First-principles data

Rh2NbGa (I4/mmm) by r²SCAN → absorption of a small sphere in water (400 to 700 nm) 7.9 μm²/μm³, absorption of a small sphere in water (700 to 1350 nm) 4.0 μm²/μm³
BaPdGaSn (R3m, #160) by r²SCAN → absorption of a small sphere in water (400 to 700 nm) 22 μm²/μm³, absorption of a small sphere in water (700 to 1350 nm) 6.8 μm²/μm³